{"formula": "Rh2O3(II)-type gallia", "case": "(100) biaxial strain, ε = +2%", "xc": "GGA-PBEsol", "theoretical band gap [eV]": 2.19, "measured": "unstrained Ga2O3 (β, monoclinic): band gap = 4.6 eV (direct, approximate)"}
{"formula": "Ti2MoC2Si", "sg": "#156", "xc": "HSE03", "theoretical band gap [eV]": 0.00}